ordered In$_{0.4}$Al$_{0.6}$P$_{0.4}$Sb$_{0.6}$ (R3m, no. 160); r2SCAN (remark: doubtful: the gap is so narrow that the bands may be inverted); m$_h$* (harmonic average over directions): 0.176 mₑ
ordered K$_{0.25}$Rb$_{0.75}$TlS (P3m1, no. 156); LDA; atomic volume: 31 A^3/atom